With r2SCAN, we obtain for the (11-20) surface of gold silver indium antimonide Au2AgInSb [P3m1] (8.6 Å film) an average distance from each atom to its closest neighbor of 2.764 Å, a slab thickness between the outermost nuclei of 6.771 Å and a separation of the closest pair of atoms of 2.720 Å.